HfCaSi2O7 (001) in C2, terminated by half a plane of O over Si, from the bulk band edges by DFT (r2SCAN) -> ionization potential 10.55 eV
fluorite-type barium fluoride, migration of the Ba vacancy, q = -2 by RPA+ on r2SCAN's orbitals (remark: not checked against measurements) -> migration barrier (one hop, over the shortest distance, 4.38 Å) 2.18 eV
Pt5Co3 (104) in P4/mmm, terminated by Pt5Co3 over Pt5Co3 by DFT (r2SCAN) -> moment within spheres of topmost atoms (Pt) 0.27 μB, moment within spheres of topmost atoms (Co) 2.26 μB
InLaOSe2 in Aem2, neutral Se vacancy, Wyckoff position 4c at (0.21, 0.25, 0.5), Se-rich limit by DFT (r2SCAN) -> formation energy 1.46 eV
Ga8SbAs7 in F-43m, C on Sb's site by r2SCAN with HSE06 band edges -> transition level above valence band (0/-1) 0.03 eV, transition level below conduction band (0/-1) 0.88 eV
BaRe2O8·H2O (001) in P-1, terminated by half a plane of H over half a plane of O, half a plane of H and 2 O, from the bulk band edges by DFT (r2SCAN) -> ionization potential 7.84 eV
monoclinic hafnia, N–S complex (N_i–S_O) by PBE0 (remark: S_O–N_i(-3) may not be converged; S_O–N_i can rearrange into a lower defect; N_i(-3) can rearrange into a lower defect; the host may rearrange around N_i(-3); N_i can rearrange into a lower defect; a level of S_O–N_i may be missing) -> binding energy (positive if they attract) (S_O(0) + N_i(-3) → S_O–N_i(-3)) 0.44 eV
Cd3Hg2SeS4 (1110) in I-4m2, terminated by Cd3Hg2SeS4 over Cd3Hg2SeS4, from the bulk band edges by hybrid DFT (HSE06) -> ionization potential 6.13 eV
ThNI (thorium nitride iodide) in P4/nmm, antisite N on the I sublattice by r2SCAN+rVV10 with HSE06 band edges -> transition level above valence band (+1/0) 1.29 eV, transition level below conduction band (+1/0) 2.42 eV, transition level above valence band (0/-2) 2.29 eV, transition level below conduction band (0/-2) 1.42 eV
Sr2CaMoO6 in P21/c, (10-1) surface, ending in O over O and O, from the bulk band edges by DFT (r2SCAN) -> ionization potential 6.30 eV
Ca3Al3NbSi2O14 in P321, Ti on Nb's site by hybrid DFT (HSE06) (remark: further charges may be stable) -> transition level above valence band (0/-1) 1.11 eV, transition level below conduction band (0/-1) 4.48 eV
Sc0.5Y0.5VO4 in I41/a, randomly mixed alloy by hybrid DFT (HSE06) -> gaps to the conduction edge at other points (near k = (0.55, 0.38, 0)) 4.23 eV, gaps to the conduction edge at other points (near k = (0.01, 0.27, 1)) 4.40 eV